| Formula | Space group | Case | Theory | Remark | Result | measured |
|---|---|---|---|---|---|---|
| monoclinic copper germanium sulfide | - | +0.8% axial strain in the [001] direction | DFT (PBEsol) | - | atomic volume 18.0 Å3/atom | - |
| trigonal La3O2S | P-3m1 | - | hybrid DFT (HSE06) | - | calculated band gap 0.00 eV | - |
| CoGaF6 | R-3 | - | DFT (PBEsol) | - | K_0 35 GPa | - |
| monoclinic Cd6TeS4Se | Cm | - | hybrid DFT (HSE06) | - | mean S–neighbor distance (4 nearest neighbors) 2.556 Å; mean Te–neighbor distance (4 nearest neighbors) 2.814 Å | - |
| VMn3 | Pm-3m | - | WC | - | electronic density of states near the Fermi level (within about 0.2 eV) 1.501 states/eV per atom; average Fermi velocity 3.580 10⁵ m/s | - |
| BaSr3H6Br2 | Cm | - | DFT (r2SCAN) | - | mean Ba–neighbor distance (7 nearest neighbors) 2.692 Å; mean Sr–neighbor distance (7 nearest neighbors) 2.608 Å | - |
| rhombohedral CoIr2Ba | R3m | - | DFT (r2SCAN) | - | electronic density of states near the Fermi level (within about 0.2 eV) 0.545 states/eV per atom; average Fermi velocity 3.992 10⁵ m/s; near-E_F spin polarization -22.91 %; maximum site-projected spin moment 1.885 μ_B | - |
| rhombohedral SrLi4As2 | R-3m | - | hybrid DFT (HSE06) | - | heat of formation -0.97 eV/atom | - |
| tetragonal Zn2NiCoZr2Sc2 | I4mm | - | optB86b-vdW | doubtful: it includes the strain energy of another functional's geometry | mixing enthalpy with respect to P4mm ScZrCoZn and P4mm ScZrNiZn -5.570 meV per atom | - |
| rhombohedral InScN2 | R-3m | under biaxial strain of +2.4% in the (0001) plane | DFT-LDA | - | atomic volume 12.0 Å3/atom | - |
| orthorhombic SnO2 (stannic oxide) | Ibam | - | DFT (r2SCAN) | - | heat of formation -1.52 eV/atom | SnO2 (tetragonal, P42/mnm): formation enthalpy -577.6 kJ/mol (298.15 K) |
| cubic In3AlSe4 | Pm-3m | - | MACE-MPA-0 (machine-learned potential) | - | heat of formation -0.41 eV/atom | - |
| monoclinic WPb2CaO6 | C2/m | - | DFT (r2SCAN) | - | atomic volume 14.2 Å3/atom | - |
| Zr3SiS | Cmcm | - | MACE-MPA-0 (machine-learned potential) | - | G_Hill 69.42 GPa; E_Hill 178.1 GPa; Poisson's ratio (Hill) 0.283; longitudinal sound velocity v_l (polycrystalline) 6.304 km s⁻¹; shear sound speed (polycrystalline) 3.470 km s⁻¹; θ_D from elastic constants 429.8 K | - |
| orthorhombic Hg3MgS2Te2 | Amm2 | - | PBEsol+D3(BJ) | doubtful: the gap is so narrow that the bands may be crossed or inverted | calculated min. direct gap 0.125 eV | - |
| trigonal Mn2SrSb2 | P-3m1 | - | PET-OMat-S (machine-learned potential) | not the ground state; doubtful: it relaxed to a cell whose proportions differ from the given one's by over 8% | atomic volume 28.9 Å3/atom | - |
| hexagonal Zn3LaCd2 | P6/mmm | - | r2SCAN-L | - | heat of formation -0.22 eV/atom | - |
| tetragonal Au2RhZr | P4/mmm | - | HISS | without LO-TO splitting | maximum zone-center phonon frequency (no LO-TO splitting) 185 cm^-1 | - |
| InAlS3 | R3c | -1.5% uniaxial strain along [0001] | DFT (r2SCAN) | - | mean transverse strain ε_trans 0.334 % | - |
| rhombohedral ZnHg4Se2Te3 | R3m | under biaxial strain of -3% in the (11-20) plane | DFT (r2SCAN) | - | minimum optical phonon frequency ω_min at the Γ point (imaginary modes negative) 13.05 cm^-1 | - |
| trigonal CuAuCo | P3m1 | under biaxial strain of +3% in the (11-20) plane | MS-B86bl | - | atomic volume 14.2 Å3/atom | - |
| Cu2O | Pn-3m | +3% biaxial strain in the (111) plane, other dimensions held | DFT (r2SCAN) | - | calculated min. direct gap 0.627 eV | unstrained Cu2O (Pn-3m): band gap 2.1 eV (direct) |
| rhombohedral SrBaPBr | R3m | - | LAK | - | electron effective mass 0.68 m₀ | - |
| cubic PdFe4Cr | F-43m | - | DFT (PBEsol) | doubtful | atomic volume 11.8 Å3/atom | - |